Calculated properties

With PBE+D3(BJ), we obtain for a 2D form of hexagonal GaTe (P6_3/mmc) (1 layer) an energy of cleavage of 0.3 J/m^2.
With LAK, we obtain for a Cl_Te center (site 5 of 5) in Cd3Mg2Te5 (P1) (1 in 15) (remark: doubtful: the moment doesn't fit the electron count, so bands are partly filled on this k-mesh) a total spin magnetic moment of the cell of 0.587 μB and a maximum local spin moment of 0.038 μB.
With GGA-PBE, we obtain for RuOsP4 (P2_1/c) a mh* (harmonic average over directions) of 0.410 m_e, a polycrystalline shear modulus in the Voigt-Reuss-Hill approximation of 147.4 GPa, an E_VRH of 354.4 GPa, a highest Γ-point phonon frequency of the simulation cell of 514.7 cm^-1, a Poisson's ratio (Voigt–Reuss–Hill average) of 0.202 and a speed of sound (longitudinal, polycrystalline) of 7.179 km s⁻¹.
With GFN1-xTB (tight binding), we obtain for a neutral Ge_Si center (site 7 of 13) in GeSi13 (R3m) (42-atom cell) a calculated maximum gap around the Fermi energy of 0.496 eV and a calculated E_gap (HOMO-LUMO) of 0.496 eV.
With GGA-PBE, we obtain for ZnHg2Cd3Te6 (P3m1) a polycrystalline shear modulus in the Voigt-Reuss-Hill approximation of 11.53 GPa, an E_VRH of 31.07 GPa, a single-crystal elastic constant C11 of 51.09 GPa, a single-crystal elastic constant C12 of 28.97 GPa and a single-crystal elastic constant C13 of 20.47 GPa.
Calculations on SnGe2Si3N8 (Pm) with GGA-PBEsol yield a polycrystalline shear modulus in the Voigt-Reuss-Hill approximation of 78.88 GPa and an E_VRH of 205.2 GPa.
With GGA-PBEsol, we obtain for a (100) thin film of Ni2LaSi2 (about 8 Å thick (on the ordered crystal's own axes), with Sr for the outermost La) an avg. NN distance rNN of 2.405 angstrom, a height difference Δz between the highest and lowest atoms of 6.433 angstrom and a nearest-neighbour separation between a substitutional atom and the host film of 3.200 angstrom.
With rev-vdW-DF2, we obtain for the (001) orthorhombic BaCl2 surface (14.0 Å film) an ionization energy of 6.8 eV.
With GGA-PBEsol, we obtain for a B_C center (next to 2 Mo and 4 W) in MoWC2 (Pmm2) (1 in 16) a lattice parameter along the a axis of 2.825 angstrom, a b-axis lattice constant of 2.903 angstrom, a c lattice constant of 5.027 angstrom, a mean distance between the dopant and its 6 nearest neighbours of 2.210 angstrom and a relative change in volume per atom of 0.571 %.
With PBE+D3(BJ), we obtain for SnTaSe4 (P2/m) an average interlayer distance d of 5.907 angstrom.
Calculations on a (0001) thin film of MnNb2 (about 11 Å thick ({111} on the underlying cubic axes), with Ta for the outermost Nb) with GGA-PBEsol yield a DOS near EF (about ±0.2 eV) of 1.011 states/eV per atom.
Calculations on Zr2N2ClBr (R3m) with LDA yield an atomic volume of 17 Å³/atom.
With r2SCAN+D4, we obtain for Ga3In5P3Sb5 (Pm) (remark: doubtful: it includes the strain energy of another functional's geometry) a formation enthalpy of -0.2 eV per atom.
Calculations on the (001) NaKTe surface (Pnma) (18.7 Å film) with PBEsol+D3(BJ) yield a CBM depth below vacuum of 1.8 eV.
With GGA-PBEsol, we obtain for a neutral V_Nb center (site 1 of 4) in Nb4TaHfN6 (Amm2) (24-atom cell) an average outward breathing displacement of the defect's nearest neighbours of 0.079 angstrom and a maximum host-atom displacement of 0.085 angstrom.
Calculations on a 2D form of WNbTe4 (Cm) (1 layer) with LDA yield an E_vac − EF of 5.2 eV.